Simulation summary

Task: estimate the HSE06 result for a (100)-oriented surface of AgFeKF6 (C2) (8.8 Å thick).
Answer: surface energy per unit area 0.31 J m⁻²

Q: What does GGA-PBEsol give for the (100) surface of LaNi9In2 (P4/mbm) (4.1 Å film)?
A: The surface energy per unit area is 1.92 J m⁻².

Q: What does HISS give for a (10-11)-oriented surface of Sn4Ti6Hf (R-3m) (4.8 Å thick) (remark: doubtful: it includes the strain energy of another functional's geometry)?
A: The surface energy per unit area is 1.61 J m⁻².

Q: What does PET-OMat-S (machine-learned potential) give for a (100)-oriented surface of TaBa2S2Se2 (I4/mmm) (11.9 Å thick)?
A: The surface energy per unit area is 0.48 J m⁻².

Task: estimate the r2SCAN+rVV10 result for a (010)-oriented surface of TaAlCa2O6 (P21/c) (8.1 Å thick).
Answer: surface energy per unit area 1.87 J m⁻²

Q: What does PET-MAD-S 1.6 (machine-learned potential) give for the (10-11) surface of AlB2-type YB2 (P6/mmm) (11.4 Å film)?
A: The surface energy per unit area is 2.03 J m⁻².

Task: estimate the r²SCAN result for a (100)-oriented surface of MgBa2AsSb (Cmc21) (7.1 Å thick).
Answer: surface energy per unit area 0.79 J m⁻²

Q: What does vdW-DF3-opt1 give for the (100) surface of SrRuPF (P4/nmm) (6.0 Å film) (remark: doubtful: it includes the strain energy of another functional's geometry)?
A: The surface energy per unit area is 1.46 J m⁻².